DFT results

Crystal, Symmetry, Functional, Result
Ag2SbTeS4, C2/c, HSE, calculated band gap 0.00 eV
Hg2MnCl6, C2/m, r2SCAN+U+rVV10, atomic volume 24.6 A^3/atom
AgNpBr6, C2/m, r2SCAN+rVV10, onset of opposite-spin states below the top of the valence band 0.01 eV; absolute difference between majority- and minority-spin CBM energies 1.69 eV
RuRh2Al3, P4/mmm, r²SCAN, shear modulus 126 GPa; E 316 GPa; ν 0.26; density 8.13 g cm⁻³; K 217 GPa; AU 0.00
Zr2ON2, P1, r²SCAN, occupation n_4d per Zr atom 1.9; mean energy of the filled zirconium 4d states measured from the valence band edge -3.21 eV; occupation n_2p per O atom 4.9; mean energy of the filled oxygen 2p states measured from the valence band edge -3.98 eV; occupation n_2p per N atom 4.2; mean energy of the filled nitrogen 2p states measured from the valence band edge -2.11 eV
NaCrP2O7, P2_1/c, r2SCAN+U, ΔEf -2.53 eV atom⁻¹
InGa2F9, P321, r²SCAN, occupation n_4p per Ga atom 0.6; mean energy of the filled gallium 4p states measured from the valence band edge -2.90 eV; occupation n_2p per F atom 5.6; mean energy of the filled fluorine 2p states measured from the valence band edge -1.37 eV
PdIn3, Pnma, r²SCAN, average atomic basin volume of palladium from Bader analysis 20.7 Å³; average atomic basin volume of indium from Bader analysis 21.9 Å³